Simulation summary

- a-C:H (36 at.% H, C$_{96}$H$_{54}$), reaction C=C + HF → C(F)-CH of one molecule with one C=C bond, bond with min. E$_{TS}$ among those tested: PBE0-D3(BJ) on r2SCAN+rVV10 geometries (remark: barely checked against measurements; the glass is a bond-switching model; probably about 0.2 eV too low, to judge by coupled cluster on molecules) activation barrier (from the molecule's lowest state beside the bond) 1.12 eV
- the aqueous equilibrium [Sn(H2O)5]²⁺ + C2H6O7P2²⁻ ⇌ [Sn(C2H6O7P2)(H2O)3] + 2 H2O, ligand, in any protonation state: 1-hydroxyethane-1,1-diphosphonate: LC-ωPBE-D3(BJ)/SMD//B3LYP-D4 with no outer waters (remark: the same calculation in ωB97M-V/SMD missed its lab check; the method's mean absolute error on like measurements is 8.8 log units) log10 of the binding constant at 25 °C 20.9
- free-standing ($\bar{1}$11) slab of monoclinic (P21/c) ZrO$_{2}$ with 6 cation layers, La-doped in the top cation layer, 2 La on Zr sites and 1 oxygen vacancy per 44 Å², unpassivated: r2SCAN on r2SCAN+rVV10 geometries (remark: the same calculation in r2SCAN+rVV10 missed its lab check) segregation energy from the film's middle (negative if favorable) -1.409 eV per La
- polar orthorhombic ZrO$_{2}$ (space group 29) with cation-site Mg at 3.12% and compensating O vacancies on 1.56% of the O sublattice, 0% biaxially strained (001) film, disorder represented by a single Zr$_{31}$MgO$_{63}$ SQS, concerted polarization flip along the tetragonal pathway: HSE06 on r2SCAN+rVV10 geometries (remark: not checked against measurements) switching barrier 32.2 meV per formula unit
- Cu2O(100) with 5.6 bridging OH per nm² (a model of copper's native oxide), reaction O-H* + Ru(EtCp)(NC4H4) → O-Ru(EtCp)* + pyrrole (Ru(EtCp)(NC4H4) = (ethylcyclopentadienyl)(pyrrolyl)ruthenium), 1.43 nm² cell: r2SCAN+rVV10 lower bound on the transition state's imaginary frequency 992 cm-1, zero-point correction to the transition-state energy (relative to the separated reactants) -0.09 eV
- α-cristobalite SiO$_{2}$(101) surface with 4.9 single silanol groups per nm², band of the O-H stretch of weakly hydrogen-bonded OH bonded to Si (2 modes per cell) at the reacting site after the step O-H* + Si(nPr)Cl3 → O-Si(nPr)Cl2* + HCl, cell area 1.6 nm²: rev-vdW-DF2 (remark: not checked against measurements; the product may have lower forms) infrared intensity (per cell, field normal to the surface) 150 km/mol
- interstitial F in amorphous In-Zn-O with an In/Zn atomic ratio of 1/1, site occupied as fluoride at defect charge -1, Zn cations 2.00, 2.11 and 2.27 Å from F, electron chemical potential at the CBM, ½F$_{2}$ reference state: HISS (remark: a learned potential made the glass; not checked against measurements; one site in one model) formation energy (charge -1) -3.15 eV
- regular As-As bond with added H near the interface of Al2O3 on As-terminated In0.5Ga0.5As(001), 1.2 Å inside the In$_{0.5}$Ga$_{0.5}$As from interface 1, where its top As-terminated (001) surface meets Al$_{2}$O$_{3}$: DFT-r2SCAN (remark: one site in one model; this method missed its lab check) As-H bond length (charge state +1) 1.511 Å, harmonic As-H stretch wavenumber (charge state +1) 2156 cm-1, anharmonic As-H stretch wavenumber (charge state +1) 2061 cm-1, harmonic As-D stretch wavenumber (charge state +1) 1535 cm-1, anharmonic As-D stretch wavenumber (charge state +1) 1487 cm-1